Simulation summary

Task: estimate the DFT (PBEsol) result for W3Ge2Si4 in C2/m (+4.5% shear strain between [001] and [010]).
Answer: computed band gap 0.00 eV

Task: estimate the MS2 result for ordered Ga0.5Al1.5O3 in R3.
Answer: mean electron effective mass 0.37 electron masses

Q: What does HSE06 hybrid DFT give for rutile TiO2 in P42/mnm?
A: The computed band gap is 3.26 eV.
Experimentally, it has a band gap of 3.0 eV (rutile, direct).

Q: What does PBE0 give for rock-salt AgBr in Fm-3m (at 2 GPa)?
A: The computed smallest direct gap is 4.428 eV.
When AgBr (phase not stated) at ambient pressure is measured, the smallest direct gap is 4.44 eV (4.2 K, exciton peak plus binding energy, optical absorption).